Calculated properties

rhombohedral U$_{2}$PS (R$\bar{3}$m)
functional: r2SCAN
occupation n_6d per U atom: 2.5
occupation n_5f per U atom: 3.0
occupied U 5f band centre relative to E$_{F}$: -0.81 eV
occupation n_3p per P atom: 3.4
occupied P 3p band centre relative to E$_{F}$: -3.11 eV
occupation n_3p per S atom: 4.2

hexagonal Tb$_{5}$Ge$_{3}$C (P6$_{3}$/mcm)
functional: r2SCAN
occupation n_5d per Tb atom: 2.0
occupation n_4s per Ge atom: 1.4
occupied Ge 4s band centre relative to E$_{F}$: -7.97 eV
occupation n_4p per Ge atom: 3.1
occupied Ge 4p band centre relative to E$_{F}$: -1.72 eV
occupation n_2p per C atom: 3.2

EuSiTeO6 (P312)
functional: r2SCAN
occupation n_5s per Te atom: 0.9
occupied Te 5s band centre relative to E$_{F}$: -13.23 eV
occupation n_5p per Te atom: 1.3
occupied Te 5p band centre relative to E$_{F}$: -9.16 eV
occupation n_2p per O atom: 4.8
occupied O 2p band centre relative to E$_{F}$: -6.32 eV

tetragonal Ba$_{2}$Pt$_{3}$AgGe$_{4}$ (P$\bar{4}$m2)
functional: r2SCAN
occupation n_4s per Ge atom: 1.6
occupied Ge 4s band centre relative to E$_{F}$: -8.56 eV
occupation n_4p per Ge atom: 3.0
occupied Ge 4p band centre relative to E$_{F}$: -3.09 eV